DFT results

Formula; Symmetry; Case; Method; Remark; Result
HfZrO4 (hafnium zirconate); Pc; H(i)–Sc(Hf) center, polar orthorhombic phase, Hf and Zr in alternate (001) planes, charge -1, spin 1/2, about C1 symmetry, nucleus: Zr with 7 O at 2.04 to 2.29 Å, 3.55 Å from the atom with the most spin; PBEsol on HSE06 geometries; "hardly checked against measurements for such a metal; this charge is never the stable one; the orbital term is left out, and may be large; the isotropic part lacks core polarization"; anisotropic component (A∥ − A_iso)/2 of the ⁹¹Zr hyperfine tensor -0.67 MHz
aqueous reaction of OH⁻ and N(CH3)4⁺ with Si(NHSiH3)F2-NHSiH3 (a model cluster for Si3N4) that breaks the Si–N bond; -; 3 further explicit waters, etchant at 1 mol/L, its parts already together, associative path; ωB97M-V/SMD//B3LYP-D4; "this method missed its lab check; the vibrations don't confirm a saddle"; relative electronic energy of TS1 (Si–O formation and H transfer, separated reactants set to zero) -34.2 kJ/mol
cubic boron nitride; -; Br(N) defect, with the pure elements as reservoirs; r²SCAN with HSE06 band edges; "not converged with the cell's size; an unsure finite-size correction; not checked against measurements"; "formation energy with the Fermi level at midgap 12.45 eV; thermodynamically stable charge state at EF = E_VBM + Eg/2 2 e"
C (carbon); Fd-3m; Be(C)–B(C) center, charge 0, spin 1/2, about Cs symmetry, nucleus: C with 4 C at 1.52 to 1.56 Å, 1.52 Å from the atom with the most spin; DD-PBE0 on HSE06 geometries; probably depends on the cell's size; "isotropic HFCC for ¹³C -3.76 MHz; b(¹³C) (where A∥ = a + 2b) 2.53 MHz; integrated spin magnetization in the atom's Voronoi volume 0.013 electrons"
SiO2(101) (α-cristobalite, 4.9 single silanols/nm²); -; "band of the bend of OH bonded to Si (mixed with the Si-O stretch of OH bonded to Si; motion of the slab's own bonds; the 3rd highest in wavenumber of 3 such; 3 modes per cell) at the reacting site after the step O-H* + RuCpEt(CO)2 → O-Ru(C5H5)(CO)2* + C2H6, 1.6 nm² cell"; r²SCAN+rVV10; "such values missed their lab check in r2SCAN+rVV10; the product may have lower forms"; harmonic freq. (intensity-weighted avg.) 893 cm-1
wurtzite AlN with In on 4.17% of the cation sites and Lu on 4.17% of the cation sites; -; stress-free, one quasi-random Al44In2Lu2N48 cell; HSE06 on r²SCAN+rVV10 geometries; this method missed its lab check; calculated electronic band gap (counting any defect levels) 5.00 eV
bare Si0.5Ge0.5(100) slab with surface dimers buckled in a p(2 × 2) pattern; -; "surface Si atom (bonded to Si and Ge, and to O of the adsorbate; 0.6 Å below the adsorbate-free surface's top heavy atom) beside reacted O3 (split into 3 × O (on Si)), coverage 0.82 per nm²"; PBEsol ΔSCF on r²SCAN+rVV10 geometries; "one random arrangement of the alloy; other products may be lower; less sure, as electrons probably drifted into a level that the hole pulls down"; "Si 2p3/2 BE (vs. E_vac of the adsorbate-free surface, one-point calibration to experiment) 105.30 eV; Si 2p3/2 BE shift from the substrate signal 1.01 eV"
complexation equilibrium [Co(H2O)6]²⁺ + C5HF6O2⁻ ⇌ [Co(C5HF6O2)(H2O)4]⁺ + 2 H2O in water; -; ligand, in any protonation state: hexafluoroacetylacetonate; ωB97M-V/C-PCM//B3LYP-D4 with no outer waters; the same calculation in ωB97M-V/SMD missed its lab check; log10 of the stability constant at 25 °C 9.7
amorphous ternary oxide containing indium and zinc in a mole ratio of 1 to 3; -; "O atom (bonded to 4 Zn; 2.85 Å from the defect) at interstitial H (charge +1; as a hydroxyl; nearest metals Zn at 2.3 Å, In at 2.5 Å, In at 2.5 Å, In at 2.7 Å and In at 2.8 Å)"; DFT (r2SCAN); "such values missed their lab check; a learned potential made the glass"; "¹⁷O quadrupole coupling constant (C_Q) -1.51 MHz; EFG asymmetry parameter η 0.73"
monoclinic HfO2; P21/c; Nb on Hf's site, in its lowest form at each charge; DD-r²SCAN; not checked against measurements; "trace of the relaxation volume tensor for q = +1, EF at the VBM -4.5 Å³; relaxation volume (charge state +1, electron reservoir at the CBM) -3.2 Å³; ∂E^f/∂ε_biax, (001) plane, tensile ε > 0, q = +1, EF = VBM 100 meV/%; strain derivative of the defect formation energy under uniaxial tension along [100], charge state +1, Fermi level at the VBM 67 meV/%"
vacant Ga site near the interface of pseudomorphic Al0.25Ga0.75N on GaN(0001); -; 4.2 Å into the GaN from interface 2, the N face, (000-1), of GaN against Al0.25Ga0.75N, at a site bonded to 4 N; DFT (r2SCAN); "one site in one model; one charge is only metastable; the defect moves or rebonds away from this site; includes a wider rearrangement of the stack; the same calculation in HSE06 missed its lab check"; +4/+3 trap level above the GaN valence band edge -0.41 eV
wurtzite ZnO alloyed with Ca at 8.33% of the cation sites; -; (0001) film at 0% biaxial strain, one quasi-random Zn44Ca4O48 cell, lowest unconstrained path found for polarization reversal in 48 formula units; DFT (PBEsol); not checked against measurements; ferroelectric switching barrier 52.2 meV per formula unit